Q: What does r²SCAN+rVV10 give for Cd2Hg2SSe3 (Pm)?
A: The excess enthalpy over a mechanical mixture of Pm Cd4SSe3 and Pm Hg4SSe3 is 4.803 meV/atom.